Crystal	Space group	Case	Functional	Remark	Result
Ta₄N₅	I4/m, No. 87	interstitial Sb diffusion	RPBE on r²SCAN geometries	not checked against measurements; a lower, disordered structure isn't counted; a lower resting form isn't counted; a lower path may be missing	migration barrier (along [001]) 3.86 eV; upper bound on the migration barrier (in all three dimensions) 4.18 eV; solution energy at the highest saddle (against bulk Sb) 10.97 eV; migration barrier as a true interstitial, never resting on a host atom's site 3.53 eV
hydroxylated bixbyite In2O3(111), with 3.4 bridging OH per nm²	-	reaction O-H* + In(EtCp) → O-In* + EtCpH (first ligand exchange), 1.78 nm² cell	r²SCAN+rVV10	this method missed its lab check on barriers; a higher saddle may lie on the way	activation barrier (from the adsorbed state) 1.36 eV; transition-state energy (relative to the separated reactants) -0.31 eV; reverse barrier (from the adsorbed products) 0.14 eV; overall barrier (largest rise from any state to a later one, desorption included) 1.94 eV